| formula | space group | functional | result |
|---|---|---|---|
| CuAlCr$_4$Te$_8$ | F$\bar{4}$3m, #216 | HSE06 | calculated least direct gap 0.85 eV |
| MgMoTeO$_6$ | P2$_1$2$_1$2, #18 | GW (G₀W₀@r2SCAN) | calculated least direct gap 5.07 eV; quasiparticle weight at valence top 0.77; quasiparticle weight at conduction bottom 0.79; calculated band gap with spin-orbit coupling 4.98 eV; calculated least direct gap with spin-orbit coupling 5.04 eV |
| C$_{12}$H$_{24}$MnN$_{10}$O$_{10}$ | P$\bar{1}$, #2 | r2SCAN+rVV10 | calculated least direct gap 2.00 eV |
| RbAu$_2$PS$_4$ | I222, #23 | r2SCAN+rVV10 | calculated least direct gap 1.81 eV; calculated band gap with spin-orbit coupling 1.62 eV |
| C$_{19}$H$_{13}$BrO | P$\bar{1}$, #2 | HSE06 | calculated least direct gap 3.04 eV; calculated band gap with spin-orbit coupling 2.99 eV |
| FrBiF6 | R-3 | HSE06 | calculated least direct gap 5.40 eV; calculated band gap with spin-orbit coupling 4.59 eV; calculated least direct gap with spin-orbit coupling 4.64 eV |
| C$_5$H$_4$O$_4$ | Cmcm, #63 | HSE06 | calculated least direct gap 6.20 eV; calculated band gap with spin-orbit coupling 6.20 eV |
| SrHgZn2F8 | I-4 | HSE06 | calculated least direct gap 5.40 eV; calculated band gap with spin-orbit coupling 4.99 eV; calculated least direct gap with spin-orbit coupling 5.22 eV |
| FrGdW$_2$O$_8$ | C2/c, #15 | HSE06 | calculated least direct gap 4.91 eV; calculated band gap with spin-orbit coupling 4.80 eV |
| BaCaIn2Cl6 | R3, No. 146 | HSE06 | calculated least direct gap 4.16 eV; calculated band gap with spin-orbit coupling 3.98 eV |
| LaAcO$_2$(O$_2$) | Cm, #8 | HSE06 | calculated least direct gap 5.46 eV; calculated band gap with spin-orbit coupling 5.18 eV; calculated least direct gap with spin-orbit coupling 5.37 eV |
| Bi$_4$Al$_7$CrO$_{18}$ | P2, #3 | HSE06 | calculated least direct gap 3.68 eV; calculated band gap with spin-orbit coupling 3.46 eV |